Formula  Case  Functional  Remark  Average initial-state Pt 4f core-electron binding energy shift (ΔCEBE) from the mean line in the electrode interior [eV]  Minimum initial-state Pt 4f core-level shift relative to the mean line inside the electrode [eV]  Pt 4f ΔBE (initial state, max) vs. the electrode-interior average [eV]
monoclinic HfO2(010) between Pt(111) electrodes  model's 48 Pt atoms bonded to twelve Pt in the electrode in a stack  PBEsol on r²SCAN geometries  atoms' shifts narrowly missed their lab check; one small model of the interface  -0.03  -0.14  0.08